| Crystal | Symmetry | Case | Method | Remark | Result |
|---|---|---|---|---|---|
| α-Al2O3 | R-3c | Pt on Al's site, net spin 1 μB at charge 0 and 2 μB at charge -1 | r²SCAN | such barriers missed their lab check, and real ones can be far lower | classical electron-capture energy barrier from the crossing of the configuration-coordinate curves, initial charge 0 0.34 eV; Marcus electron-capture barrier, q = 0 0.38 eV; Marcus barrier for valence-band hole capture by the -1 charge state 0.94 eV |
| gallium mononitride | - | vacancy–S complex (v<sub>N</sub>–S<sub>N</sub>), net magnetization 1 μB (q = +1), 0 μB (q = 0) | r²SCAN | such barriers missed their lab check, and real ones can be far lower | classical electron-capture energy barrier from the crossing of the configuration-coordinate curves, initial charge +1 0.02 eV; Marcus electron-capture barrier, q = +1 0.02 eV; height of the crossing point above the initial-state minimum in the configuration coordinate diagram, hole capture at q = 0 0.85 eV; Marcus barrier for valence-band hole capture by the 0 charge state 0.65 eV |